{"formula": "orthorhombic TiHfAs", "sg": "Cmm2", "case": "2 + 2 superlattice", "xc": "r²SCAN", "mean distance from Hf to its 5 nearest neighbours [Å]": 2.724}